DFT results

Calculations on substitutional Cu on the Zr site in amorphous Ru50Zr50 (mean over sites) with DFT (r2SCAN) (remark: not checked against measurements; a learned potential made the glass; only 1 site gave a value) yield a substitutional defect formation energy (bulk Cu and bulk Zr reservoirs) of 1.81 eV.
Calculations on P in place of one Si atom 4.4 Å below the Si-terminated C54-TiSi2(111) surface (axes a < b < c) with RPBE on rescaled rev-vdW-DF2 geometries (remark: the same calculation in rev-vdW-DF2 missed its lab check on pure metals; the clean surface is partly reconstructed) yield an E_subst for P replacing Si, with μ(P) = E(PH3, gas) − (3/2)E(H2, gas) and μ(Si) = E(solid Si) per atom of -0.11 eV.
With rev-vdW-DF2, we obtain for the Si-terminated NbSi2(10-12) slab with Mo substituted at one Si site 0.4 Å below the surface (remark: this method missed its lab check on pure metals) a formation energy of substitutional Mo on the Si site (referenced to the elemental solids) of 2.27 eV and an energy change on moving the impurity to this site from an equivalent site 4.1 Å below the surface of 0.06 eV.
With rev-vdW-DF2, we obtain for a substitutional Ta impurity at a lattice site 3.0 Å beneath the (10-10) surface of Ru (remark: this method missed its lab check on pure metals) a formation energy of substitutional Ta on the Ru site (referenced to the elemental solids) of -0.97 eV and an energy change on moving the impurity to this site from an equivalent site 4.6 Å below the surface of -0.22 eV.
With BEEF-vdW on rescaled rev-vdW-DF2 geometries, we obtain for F in place of one Si atom in the top plane of the Ru/Si-terminated CsCl-type RuSi(110) surface (F relaxes off the site) (remark: the same calculation in rev-vdW-DF2 missed its lab check on pure metals) a F_Si defect formation energy with chemical potentials fixed by gas-phase HF minus ½ H2 for F and the elemental solid for Si of 1.18 eV and an energy change on moving the impurity to this site from an equivalent site 4.2 Å below the surface of -2.50 eV.
Calculations on a substitutional Mg impurity at a lattice site 4.3 Å beneath the (111) surface of Rh with RPBE on rescaled rev-vdW-DF2 geometries (remark: the same calculation in rev-vdW-DF2 missed its lab check on pure metals) yield a formation energy of substitutional Mg on the Rh site (referenced to the elemental solids) of -0.59 eV.
Calculations on a substitutional Cl impurity at a lattice site 3.7 Å beneath the (110) surface of Cu with rev-vdW-DF2 (remark: this method missed its lab check on pure metals) yield a Cl_Cu defect formation energy with chemical potentials fixed by gas-phase HCl minus ½ H2 for Cl and the elemental solid for Cu of 2.15 eV.
Calculations on Mo in place of one Al atom in the top plane of the Al-terminated θ-CuAl2(001) surface (Mo relaxes off the site) with rev-vdW-DF2 (remark: this method missed its lab check on pure metals; run without spin, though it may be magnetic) yield a formation energy of substitutional Mo on the Al site (referenced to the elemental solids) of 1.30 eV and an energy change on moving the impurity to this site from an equivalent site 4.7 Å below the surface of 0.57 eV.
Calculations on a substitutional H impurity at a lattice site 2.2 Å beneath the (111) surface of Ir (H sits at the side of the vacancy, whose formation is included) with rev-vdW-DF2 (remark: this method missed its lab check on pure metals) yield a substitution energy (H taken from gaseous ½ H2, Ir returned to solid Ir) of 1.46 eV and an energy change on moving the impurity to this site from an equivalent site 4.4 Å below the surface of -0.70 eV.
With BEEF-vdW on rescaled rev-vdW-DF2 geometries, we obtain for substitutional Ge at a top-layer Si site of the Si-terminated IrSi(011) surface (axes b < a < c) (remark: the same calculation in rev-vdW-DF2 missed its lab check on pure metals) a formation energy of substitutional Ge on the Si site (referenced to the elemental solids) of 0.25 eV and an energy change on moving the impurity to this site from an equivalent site 4.5 Å below the surface of -0.65 eV.
Calculations on substitutional Ag at the Pt site 4.0 Å below the Si-terminated PtSi(011) surface (axes b < a < c) with rev-vdW-DF2 (remark: this method missed its lab check on pure metals) yield a formation energy of substitutional Ag on the Pt site (referenced to the elemental solids) of 2.07 eV.
Calculations on a substitutional F impurity at a lattice site 4.6 Å beneath the (100) surface of Mo (F relaxes off the site) with rev-vdW-DF2 (remark: this method missed its lab check on pure metals) yield a F_Mo defect formation energy with chemical potentials fixed by gas-phase HF minus ½ H2 for F and the elemental solid for Mo of 4.02 eV.
Calculations on a substitutional P impurity at a lattice site 4.6 Å beneath the (111) surface of Pt with RPBE on rescaled rev-vdW-DF2 geometries (remark: the same calculation in rev-vdW-DF2 missed its lab check on pure metals) yield an E_subst for P replacing Pt, with μ(P) = E(PH3, gas) − (3/2)E(H2, gas) and μ(Pt) = E(solid Pt) per atom of -0.04 eV.
With r2SCAN+rVV10 on rescaled rev-vdW-DF2 geometries, we obtain for substitutional B at the Co site 0.7 Å below the Si-terminated CoSi2(111) surface (remark: the same calculation in rev-vdW-DF2 missed its lab check on pure metals; the thin clean slab is slightly more stable with its upper planes slid) a substitution energy of B for Co (B referenced to gas-phase BH3 minus 3/2 H2, Co to ferromagnetic bulk Co) of 0.10 eV and an energy change on moving the impurity to this site from an equivalent site 3.8 Å below the surface of -0.30 eV.
Calculations on S substituting for one Ni atom at a depth of 4.0 Å in Ni/Si-terminated NiSi(111) (axes b < a < c) with BEEF-vdW on rescaled rev-vdW-DF2 geometries (remark: the same calculation in rev-vdW-DF2 missed its lab check on pure metals) yield a ΔE_subst with H2S(g) → S + H2(g) as the S source and ferromagnetic Ni(s) as the Ni sink of 3.10 eV.
Calculations on Ge in place of one Al atom in the top plane of the Al/Co-terminated CoAl(110) surface with RPBE on rescaled rev-vdW-DF2 geometries (remark: the same calculation in rev-vdW-DF2 missed its lab check on pure metals) yield a formation energy of substitutional Ge on the Al site (referenced to the elemental solids) of -0.06 eV and an energy change on moving the impurity to this site from an equivalent site 4.1 Å below the surface of -0.94 eV.
Calculations on O in place of one Ru atom 2.1 Å below the Al/Ru-terminated RuAl(110) surface (O relaxes off the site) with rev-vdW-DF2 (remark: this method missed its lab check on pure metals) yield a ΔE for host + H2O(g) → host with O replacing one Ru + H2(g) + Ru(s) of 1.45 eV and an energy change on moving the impurity to this site from an equivalent site 4.2 Å below the surface of -0.87 eV.
Calculations on the Si-terminated TaSi2(10-12) slab with Pt substituted at one Si site 4.2 Å below the surface with rev-vdW-DF2 (remark: this method missed its lab check on pure metals) yield a formation energy of substitutional Pt on the Si site (referenced to the elemental solids) of 0.91 eV.
With DFT (r2SCAN), we obtain for Au on Ti's site in amorphous Ti42C17N41 (mean over sites) (remark: not checked against measurements; a learned potential made the glass) a substitutional defect formation energy (bulk Au and bulk Ti reservoirs) of 5.41 eV.
Calculations on substitutional Ge on one Si site 4.4 Å below the Si-terminated (112) surface of tetragonal MoSi2 with rev-vdW-DF2 (remark: this method missed its lab check on pure metals) yield a formation energy of substitutional Ge on the Si site (referenced to the elemental solids) of 0.58 eV.
Calculations on Al in place of one Co atom 4.3 Å below the Co/Si-terminated CoSi(100) surface with RPBE on rescaled rev-vdW-DF2 geometries (remark: the same calculation in rev-vdW-DF2 missed its lab check on pure metals; the clean slab may be magnetic) yield a substitution energy of Al for Co relative to solid Al and ferromagnetic bulk Co of 1.57 eV.
Calculations on substitutional Al on the W site in amorphous Ta40W35Si25 (mean over sites) with DFT (r2SCAN) (remark: not checked against measurements; a learned potential made the glass; only 2 sites gave a value) yield a substitutional defect formation energy (bulk Al and bulk W reservoirs) of -0.24 eV.
Calculations on N_Si in RhSi(011) (MnP type, Si termination, depth 4.2 Å) (axes b < a < c, N relaxes off the site) with rev-vdW-DF2 (remark: this method missed its lab check on pure metals) yield an E_subst for N replacing Si, with μ(N) = E(NH3, gas) − (3/2)E(H2, gas) and μ(Si) = E(solid Si) per atom of 4.64 eV.
Calculations on substitutional Au on the Zr site in amorphous Ni50Zr50 (mean over sites) with PBEsol on r2SCAN geometries (remark: not checked against measurements; a learned potential made the glass; only 2 sites gave a value) yield a substitutional defect formation energy (bulk Au and bulk Zr reservoirs) of -0.45 eV.